First-principles data

## Nb monomer on bare InAs(110)
r2SCAN+rVV10 results
remark: the adatom is metastable, as it's lower once it enters or rearranges the surface; it lies within the top layers, so is no ordinary adatom; functionals disagree on its spin
distance to the nearest As atom (at its lowest site): 2.64 Å
height above the clean surface's outermost atom (at its lowest site): -0.12 Å
Bader charge (at its lowest site): 0.86 e
magnitude of its Hirshfeld spin moment (at its lowest site): 2.10 μB